First-principles data

| Compound | Symmetry | Method | Formation energy [eV/atom] |
|---|---|---|---|
| NaCuS | P4/nmm | r2SCAN | -0.78 |